Q: What does r2SCAN+rVV10 give for a free-standing (101) film of 4 cation layers cut from polar orthorhombic (Pca21) HfO2 (polar axis c, 1×2 cell, with 1 × (O²⁻ added on the positive face and O²⁻ taken off on the negative face) per 73 Å² cell) (remark: not checked against measurements; it may have no barrier to the lower form; only metastable)?
A: The mean bond length of O bound to 2 cations (at the polarization's positive face) is 2.01 Å, the mean Bader charge of O bound to 2 cations (at the polarization's positive face) is -1.25 e, the mean bond length of O bound to 3 cations (at the polarization's positive face) is 2.16 Å and the mean Bader charge of O bound to 3 cations (at the polarization's positive face) is -1.32 e.

Task: estimate the r2SCAN+rVV10 result for a vacuum-separated ZrO2 (001) slab containing 6 cation planes and constructed from the antipolar orthorhombic structure (space group Pbca) (indexed on a 10.1 × 5.3 × 5.1 Å cell, with 5 H2O taken up on each face per 53 Å² cell) (remark: not checked against measurements; some molecules are loosely bound and turn easily; sensitive to the arrangement of H).
Answer: mean bond length of O bound to 2 cations (at the face with the lower vacuum level) 2.02 Å, mean Bader charge of O bound to 2 cations (at the face with the lower vacuum level) -1.29 e, mean bond length of O bound to 3 cations (at the face with the lower vacuum level) 2.12 Å, mean Bader charge of O bound to 3 cations (at the face with the lower vacuum level) -1.33 e, mean bond length of OH bound to 1 cation (at the face with the lower vacuum level) 2.16 Å and mean Bader charge of OH bound to 1 cation (at the face with the lower vacuum level) -0.70 e

Task: estimate the r2SCAN+rVV10 result for an unsupported 5-cation-layer (111) slab cleaved from ferroelectric o-Hf0.5Zr0.5O2 (Pca21) (polar axis c, Hf and Zr in alternate planes, with 1 H2O taken up on each face and 1 × (H⁺ taken off on the positive face and H⁺ added on the negative face) per 45 Å² cell) (remark: not checked against measurements).
Answer: mean bond length of O bound to 2 cations (at the polarization's positive face) 2.02 Å, mean Bader charge of O bound to 2 cations (at the polarization's positive face) -1.28 e, mean bond length of O bound to 3 cations (at the polarization's positive face) 2.18 Å, mean Bader charge of O bound to 3 cations (at the polarization's positive face) -1.33 e, mean bond length of O bound to 4 cations (at the polarization's positive face) 2.19 Å and mean Bader charge of O bound to 4 cations (at the polarization's positive face) -1.35 e